Calculated properties

Mg$_{2}$CdAs$_{2}$ [#156] by DFT-r2SCAN → formation energy from the elements -0.56 eV atom⁻¹
RaCaGe [#62] by DFT-r2SCAN → calculated bandgap 0.52 eV
LuCu$_{4}$Ag [#216] by DFT-r2SCAN → magnetic moment 0.00 Bohr magnetons per atom
Mg$_{5}$N$_{2}$TeF$_{2}$ [#139] by r2SCAN+rVV10 → crystal density 3.42 g/cm³, cohesive energy of the solid 3.96 eV atom⁻¹